Computed values

According to r2SCAN+rVV10, Hg2TeO4 (space group C2/c) has an average electron effective mass of 0.49 m_0.